DFT results

* tetragonal Ba4 P1 Sn1 (space group P4/mmm, no. 123), neutral Sn-site vacancy, supercell of 24 atoms: r²SCAN mean outward shift of the defect site's first shell of neighbours 0.079 Å, largest shift of a host atom 0.083 Å
* rhombohedral Pt1 Ru1 (space group R-3m, no. 166), neutral Ru-site vacancy, supercell of 32 atoms: r²SCAN mean outward shift of the defect site's first shell of neighbours -0.003 Å, largest shift of a host atom 0.044 Å
* tetragonal Ag1 Ti12 Zn3 (space group P4/mmm, no. 123), neutral Zn-site vacancy (site 2 of 2), supercell of 32 atoms: r²SCAN mean outward shift of the defect site's first shell of neighbours -0.013 Å, largest shift of a host atom 0.047 Å
* orthorhombic Co1 Fe1 Ni1 O4 (space group Imma, no. 74), neutral O-site vacancy (next to 2 Co, 1 Fe and 1 Ni), supercell of 28 atoms: r²SCAN (remark: doubtful: the run may have ended in a false, metastable or unconverged electronic or spin state) mean outward shift of the defect site's first shell of neighbours -0.013 Å, largest shift of a host atom 0.174 Å